First-principles data

crystal, space group, functional, E_f [eV per atom]
CsBe4As3, P4/mmm, mBEEF, -0.33
TaLiO2, #187, GGA-PBEsol, -1.87
Zn3Mg2STe4, #160, PET-MAD-S 1.6 (machine-learned potential), -0.80
LuCuP2, P4/nmm, r2SCAN meta-GGA, -0.94